formula, space group, functional, result
Sr2ScZn3Sn4, "P-4m2, No. 115", r2SCAN, nearest-neighbour bond length d(Zn–Sn) 2.66 angstrom; nearest-neighbour bond length d(Sc–Sn) 2.87 angstrom; nearest-neighbour bond length d(Sr–Zn) 3.54 angstrom
Ag5PSe6, C2/m, r2SCAN, nearest-neighbour bond length d(P–Se) 2.54 angstrom; nearest-neighbour bond length d(Ag–Se) 2.61 angstrom
TbErCF2, "P3m1, No. 156", r2SCAN, m* of holes parallel to the (001) plane 1.6 m0; c-axis hole effective mass 15 m0
Rb2Se3, "Cmc2_1, No. 36", r2SCAN+rVV10 shifted to the HSE06 gap, RI at 589 nm (along a) 3.31; RI at 589 nm (along b) 2.11; index of refraction for c-polarized light (589 nm) 2.40
Mg3Ag2Au4, "C2/c, No. 15", r2SCAN, DOS at E_F 0.26 per eV per atom
La3Ni4Si4, "Immm, No. 71", r2SCAN, imaginary part of the dielectric constant due to interband transitions at 3 eV 11; imaginary part of the dielectric constant due to interband transitions at 5 eV 9.0
LaIr4Ge6, "I-42m, No. 121", r2SCAN, volume per atom 18.2 Å³/atom
Ba3MoN4, "Pbca, No. 61", r2SCAN, Bader volume averaged over Ba sites 27.1 Å3; Bader volume averaged over Mo sites 11.9 Å3; Bader volume averaged over N sites 19.7 Å3
tantalum trisulphide, "P2_1/m, No. 11", r2SCAN+rVV10 shifted to the HSE06 gap, calculated absorption threshold measured from the band-gap energy 0.40 eV; lowest photon energy with direct absorption coefficient α_dir ≥ 10 μm⁻¹ 1.78 eV; direct contribution to the absorption coefficient at 589 nm 17 per μm; ideal solar cell efficiency for a 0.5 μm thick absorber with direct absorption only 10.9 %
Ni3IrZn, "P2_1/c, No. 14", r2SCAN, Fermi-level density of states g(E_F) in the presence of SOC 0.79 per eV per atom; binding energy per atom relative to free atoms (SOC included) 4.40 eV atom⁻¹
BaPtPuO6, "P-31c, No. 163", r2SCAN, calculated energy band gap 0.76 eV
LaCo4Zn8, I4/mmm, r2SCAN, B_0 105 GPa
Zr2Pd2InBi, "I-42d, No. 122", r2SCAN, C11 180 GPa; C12 88.2 GPa; C13 87.1 GPa; C33 175 GPa; C44 58.4 GPa; C66 57.9 GPa
ZrCo4Au, "F-43m, No. 216", r2SCAN, average net Bader charge per Zr atom 1.64 e; average net Bader charge per Co atom -0.19 e; average net Bader charge per Au atom -0.88 e
YPTe, Pnma, r2SCAN shifted to the HSE06 gap, refractive index extrapolated to infinite wavelength 3.68; high-frequency relative permittivity 13.6; refractive index at 589 nm 3.72; long-wavelength refractive-index anisotropy 0.214; Δn at 589 nm 0.311; lowest photon energy with direct absorption coefficient α_dir ≥ 1 μm⁻¹ 0.96 eV
VMoSe2S2, "P-6m2, No. 187", r2SCAN+rVV10, abs(C_Q) for Mo 3.23 MHz; highest nuclear quadrupole resonance frequency of molybdenum 0.969 MHz; main component V_zz of the EFG tensor at Se -9.80 ×10²¹ V/m²; asymmetry parameter η of the Se EFG tensor 0.00; main component V_zz of the EFG tensor at S -5.18 ×10²¹ V/m²; asymmetry parameter η of the S EFG tensor 0.00